Crystal; Symmetry; Method; Magnetic moment [μ_B/atom]
Ruddlesden-Popper BaLa₂Fe₂O₇; -; r2SCAN; 0.00
Fe7Si4O16; P21/c; r²SCAN+U; 0.00